Computed values

ScRhGe in Pnma, no. 62, (101) slab
functional: r²SCAN
γ_surf: 1.48 J m-2

Ca6GaBiO2 in Fm-3m, no. 225, (110) slab
functional: r²SCAN
γ_surf: 0.78 J m-2

Cs4LiSiO4 in P-4, (210) surface
functional: PBE
γ_surf: 0.04 J m-2

LaIr in Pm-3m, no. 221, (100) slab
functional: PBE
γ_surf: 0.98 J m-2